Calculated properties

Q: What does DFT (PBEsol) give for trigonal caesium hexafluorotitanate (space group P-3m1) (on the lattice of Cs2HfF6) (remark: doubtful: two programs disagree under PBEsol)?
A: The birefringence (extraordinary less ordinary index) is -0.036.

Task: estimate the DFT (PBEsol) result for vacancy-ordered double perovskite rubidium hexachloroplumbate (space group Fm-3m) (on the lattice of Rb2PoCl6).
Answer: birefringence (extraordinary less ordinary index) 0.000 and lowest optical phonon at the zone centre (negative if imaginary) -25.45 cm⁻¹

Task: estimate the DFT (LDA) result for cubic Cs<sub>2</sub>SrOsO<sub>6</sub> (space group Fm-3m).
Answer: birefringence (extraordinary less ordinary index) 0.000

Task: estimate the DFT (PBEsol) result for rhombohedral Ag<sub>3</sub>TaSSe<sub>3</sub> (space group R3m) (-0.75% biaxial strain in the (0001) plane) (remark: doubtful: two programs disagree under PBEsol).
Answer: birefringence (extraordinary less ordinary index) 0.043

Q: What does DFT (PBEsol) give for cubic ordered Mg<sub>0.25</sub>Cd<sub>0.75</sub>Se (space group P-43m)?
A: The birefringence (extraordinary less ordinary index) is 0.000.

Task: estimate the DFT (PBEsol) result for tetragonal Sr<sub>3</sub>Sc<sub>2</sub>O<sub>5</sub>Te (space group P4/mmm) (remark: doubtful: two programs disagree under PBEsol).
Answer: birefringence (extraordinary less ordinary index) -0.025

Task: estimate the DFT (PBEsol) result for trigonal Mg<sub>2</sub>BeP<sub>2</sub> (space group P3m1) (remark: doubtful: two programs disagree under PBEsol).
Answer: birefringence (extraordinary less ordinary index) 0.178

Q: What does DFT (r2SCAN) give for hexagonal ordered Na<sub>0.5</sub>Li<sub>0.5</sub>O (space group P6<sub>3</sub>/mmc) (remark: doubtful: two programs disagree under PBEsol)?
A: The birefringence (extraordinary less ordinary index) is 0.148.